DFT results

* As replacing Si at the Σ3 (112)[1-10] symmetrical tilt grain boundary in C1 CoSi2, on a Si site at a distance of 1.0 Å from the grain boundary plane, 1 solute atom per 1.04 nm² of boundary: r2SCAN (remark: not checked against measurements) energy change on moving the solute from a substitutional site in bulk CoSi2 to the segregation site -0.18 eV
* S replacing Si at the coincidence-lattice interface between Si-terminated CoSi2(111) and Ta-terminated TaN(0001) in the WC structure, solute replacing Si, d = 1.2 Å from the interface plane, solute density 1/0.86 nm⁻², coincidence cell 7:12, twist 10.9°, ε(TaN) = -2.2%, -2.2%: r2SCAN (remark: not checked against measurements; an idealized interface, with no sites tried inside the TaN) energy change on moving the solute from a substitutional site in bulk CoSi2 to the segregation site -1.04 eV